Computed values

| formula | space group | system | functional | remark | result |
|---|---|---|---|---|---|
| trigonal Sc2Ge2Te5 | P-3m1 | - | PBE+D2 | doubtful: it includes the strain energy of another functional's geometry | formation energy from the elements -0.7 eV atom⁻¹ |
| monoclinic ordered Cd0.75Zn0.25S0.25Se0.75 | Cm | +1% biaxial strain parallel to (001) | DFT (PBE) | - | average electron effective mass 0.07 m₀ |